When VRhGa₂ in P2₁ is calculated with r2SCAN, the mean atomic volume is 14.5 Å³/atom. When the TiW₂Al(210) surface in Fm3̄m is calculated with r2SCAN (remark: perhaps lowered by a distortion), the γ_surf is 1.84 J/m². We ran r2SCAN+U on Ni₂MoO₅ in I4₁/amd and found that its magnetic moment per atom is 0.00 μ_B/atom. When LiBa₂BiO in P4/mmm is calculated with r2SCAN+rVV10, the magnetic moment per atom is 0.00 μ_B/atom. When NbV₂Ga in P4₂/mmc is calculated with r2SCAN, the shear modulus μ is 68 GPa and the Young's modulus E is 176 GPa. We ran r2SCAN+rVV10 on ScIn₃S₆ in R3 and found that its magnetic moment per atom is 0.00 μ_B/atom. When the ZrNb₅C₅(010) surface in C2/m is calculated with r2SCAN, the E_vac − E_F is 3.59 eV. We ran r2SCAN on Zn2PN3 in Imm2 and found that its formation energy from the elements is -0.46 eV per atom. When Ag₂InAlTe₄ in I4̄ is calculated with r2SCAN+rVV10, the shear modulus μ is 15 GPa and the Young's modulus E is 41 GPa. When the La₂Mn₃Ni₄Ga₃(0001) surface in P6/mmm is calculated with r2SCAN, the γ_surf is 1.50 J/m². We ran r2SCAN+U on Cs₂LiCu₃F₁₂ in R3̄m and found that its maximum local magnetic moment is 1.21 μ_B, its μ_0M is 0.00 T and its FM stabilisation energy against the most favourable competing order is -70 meV per magnetic atom. We ran r2SCAN+rVV10 on ScSn₃Bi₅ in P1 and found that its crystal density is 8.60 g/cm³, its E_compound − E_competing phases is 64 meV/atom, its crystal binding energy relative to isolated atoms is 3.17 eV per atom and its DOS at the Fermi level is 0.38 per eV per atom. We ran r2SCAN+rVV10 on InTe in Pnnm and found that its magnetic moment per atom is 0.00 μ_B/atom. We ran r2SCAN+rVV10 on GaNbWS₅ in P3 and found that its computed bandgap is 0.62 eV. We ran r2SCAN on MgThN₂ in P3m1 and found that its shear modulus μ is 54 GPa and its Young's modulus E is 143 GPa. We ran r2SCAN on Sc₂SnO₂ in I4/mmm and found that its computed bandgap is 0.00 eV. When CoRhGe in Pnma is calculated with r2SCAN, the incompressibility is 188 GPa. When Ca₂SnS₄ in Cm is calculated with r2SCAN+rVV10, the mean atomic volume is 24.0 Å³/atom. We ran r2SCAN+rVV10 on Y₂Cu₂MgS₅ in Cmc2₁ and found that its crystal density is 3.92 g/cm³, its E_compound − E_competing phases is 72 meV/atom and its crystal binding energy relative to isolated atoms is 4.98 eV per atom. When NiMnTe₃ in P3̄ is calculated with r2SCAN+rVV10, the crystal density is 6.24 g/cm³, the E_compound − E_competing phases is 28 meV/atom, the crystal binding energy relative to isolated atoms is 3.52 eV per atom and the DOS at the Fermi level is 0.37 per eV per atom. We ran r2SCAN+D4 on V₂OS₂ in I4/mmm and found that its crystal density is 3.67 g/cm³, its E_compound − E_competing phases is 165 meV/atom and its DOS at the Fermi level is 0.48 per eV per atom. We ran r2SCAN+rVV10 on MgSb₂O₆ in Pbcn and found that its magnetic moment per atom is 0.00 μ_B/atom. When CoTa2S6 in Pm is calculated with r2SCAN+rVV10, the magnetic moment per atom is 0.00 μ_B/atom. When PbGeI₃ in P3̄m1 is calculated with r2SCAN+rVV10, the crystal density is 5.62 g/cm³, the E_compound − E_competing phases is 49 meV/atom, the crystal binding energy relative to isolated atoms is 2.76 eV per atom and the DOS at the Fermi level is 0.04 per eV per atom. We ran r2SCAN on Cr3Pt in Pm-3n and found that its maximum local magnetic moment is 2.64 μ_B, its μ_0M is 0.00 T, its Fermi-level spin polarization magnitude is 0.00 % and its FM stabilisation energy against the most favourable competing order is -394.2 meV per magnetic atom. We ran r2SCAN on YMnB₂ in Pnma and found that its mean atomic volume is 12.5 Å³/atom. When Ni2WO6 in P-3 is calculated with r2SCAN+U, the formation energy from the elements is -1.50 eV per atom. We ran r2SCAN on the (011) surface of Fe7Al in C2/m and found that its E_vac − E_F is 4.74 eV. When the FrK₂As(100) surface in Fm3̄m is calculated with PBEsol (remark: may be polar), the γ_surf is 0.39 J/m². When PbYF7 in P21 is calculated with HSE06, the computed minimum vertical gap between the valence and conduction bands is 5.16 eV. We ran r2SCAN+rVV10 on As₄Te₄ in P2₁/c and found that its shear modulus μ is 8 GPa and its Young's modulus E is 20 GPa. We ran r2SCAN+rVV10 on Cr₂Mo₂Te₅ in P1̄ and found that its mean atomic volume is 25.1 Å³/atom.